Calculated properties

When non-polar orthorhombic (Pbcn) HfO2 with Sr on 6.25% of the cation sites and Nb on 12.5% of the cation sites (stress-free, one quasi-random Hf26Nb4Sr2O64 cell) is calculated with DFT-r2SCAN (remark: not checked against measurements), the total energy relative to the ferroelectric orthorhombic phase (Pca21) is -7.7 meV per formula unit. We ran r2SCAN+rVV10 with HSE06 band edges on an arsenic dopant on a tellurium site in BiSbTe3 in #10 (ordered alloy, site 2n, 1 × Sb + 2 × Bi at ⟨d⟩ = 3.04 Å, defect-favouring growth conditions, Δμ(As) = 0 eV and Δμ(Te) = -0.2 eV vs. the elements) (remark: an unsure finite-size correction; not checked against measurements) and found that its E_form at the VBM (q = +1) is 1.14 eV, its E_form at the VBM (q = -1) is 0.67 eV and its energy of defect formation with the Fermi level at the gap centre is 0.36 eV. When the reaction Ru(cyclo[C(CH2CH3)CCHCHCH])(dmpd)* → Ru(dmpd)* + cyclo[C(CH2CH3)CCHCHCH]* on Ru(10-15) (dmpd: 2,4-dimethylpentadienyl) is calculated with harmonic transition-state theory on RPBE//rev-vdW-DF2 (remark: an adsorbate's ring lies on the surface, and has nearly left its metal), the base-10 logarithm of the forward reaction rate constant in s⁻¹ at 200 °C is 8.3, the base-10 logarithm of the forward reaction rate constant in s⁻¹ at 300 °C is 9.2 and the base-10 logarithm of the forward reaction rate constant in s⁻¹ at 400 °C is 9.9. When Zr migration along the N-terminated Cu(111)/TiN(111) coincidence interface (4:3 lattice match, 30° rotation, strains of -2.4% and -2.4% in TiN) is calculated with DFT-PBEsol (remark: the same calculation in r2SCAN missed its lab check; an idealized interface; may depend on the cell's width), the ΔE for moving the solute from its most stable bulk Cu site to the segregation site (negative = downhill) is -2.77 eV. We ran rev-vdW-DF2 on Cl adsorbed on the Si-terminated (112) surface of tetragonal WSi2 with 2.4 preadsorbed O atoms per nm² (simulation cell of 1.24 nm² in the surface plane) (remark: the surface itself rearranges; the layer has a lower arrangement that the search missed) and found that its net QTAIM charge on the adsorbate is -0.75 e, its change in work function due to adsorption is 0.25 eV and its highest harmonic vibrational frequency of the adsorbate is 321 1/cm. We ran r2SCAN+rVV10 on rescaled r2SCAN geometries on O trapped at a vacancy of B in NbB2 in P6/mmm (O next to 1 B, including the vacancy's formation, O taken from O2 gas, removed B referred to the pure element) (remark: not checked against measurements; the real crystal is probably full of vacancies, unlike this ideal one) and found that its solution energy without ZPE correction is 0.78 eV and its heat of solution with the ZPE correction calculated in r2SCAN is 0.82 eV. We ran r2SCAN with half a core hole on an O atom (neighbours Ga at 1.90 Å (which has 4 O), In at 2.08 Å (7 O), In at 2.25 Å (6 O), In at 2.28 Å (6 O)) in non-crystalline In-Ga oxide of metal composition In:Ga = 1:2 (quenched, defect-free, sample ID 7, 1 eV broadening applied, energy calibrant: measured ZnO peak) (remark: such values missed their lab check; a learned potential made the glass) and found that its O K-edge absorption onset at a cross section of 0.25 Mb is 532.66 eV, its O K-edge XAS centroid (528–548 eV) is 538.62 eV, its O K-edge XAS peak position (1st of 2 peaks) is 534.1 eV and its O K-edge NEXAFS peak energy (2nd peak out of 2) is 537.2 eV. When gaseous [Zr(vinyl)4]2 is calculated with PBE0-D3(BJ), the total dipole moment is 2.47 D. When rearranged amorphous SiO2 with free OH groups after adsorption of 5.5 HCl/nm² (lateral cell area of 1.45 nm²) is calculated with r2SCAN+rVV10 (remark: a rebuilt layer, which a real surface needn't reach; one patch of a glass that a learned potential made), the post-modification mean Bader charge of surface Si bound to 1 added Cl is 3.29 e, the pre-modification average Si–O back-bond distance (bonds that remain unbroken) at surface Si sites that bind 1 added Cl is 1.633 Å and the mean Si–O back-bond length after modification, intact back bonds of surface Si bonded to 1 added Cl is 1.621 Å. When the H interstitial near the amorphous Al2O3/monolayer WSe2 interface (0.4 Å from interface 2 on the monolayer WSe2 side, q = +1: bonded to 1 O, q = -1: bonded to 2 Al) is calculated with TASK (remark: one site in one model; its depth differs with its charge; the same calculation in HSE06 missed its lab check), the Fermi level at the +1/-1 charge-state crossover, relative to the monolayer WSe2 VBM is 1.05 eV. We ran r2SCAN+rVV10 on a loss peak (mostly the O-H stretch of weakly hydrogen-bonded OH bonded to two Al; the lower in wavenumber of 2 such) in the infrared difference spectrum (after less before, reacting groups only, field normal to the surface, 20 cm-1 line width) of the step O-H* + O-SiMe2(NMe2)* → (O)2SiMe2* + HNMe2 (earlier: SiMe2(NMe2)2 binds at O-H and loses NMe2 as HNMe2) on (0001)-oriented α-Al2O3 with a hydroxylated surface (15.3 bridging OH sites/nm²) (lateral cell size 1.4 nm²) (remark: not checked against measurements; the product may have lower forms) and found that its lost infrared intensity, normalised to one cell and quoted for a single line of matching height is 14 km/mol. We ran DFT-HSE06 on a rhodium dopant on an yttrium site in yttrium aluminum garnet (Y3Al5O12) (μ_i = μ_i(pure element) for every species) (remark: a hybrid suits this metal reservoir poorly; not checked against measurements) and found that its energy of defect formation with the Fermi level at the gap centre is 9.29 eV, its ground-state defect charge for E_F − E_V = E_g/2 is -1 e, its E_form at the VBM (q = +2) is 7.25 eV, its E_form at the VBM (q = +1) is 7.79 eV, its E_form at the VBM (q = 0) is 9.59 eV and its E_form at the VBM (q = -1) is 12.43 eV.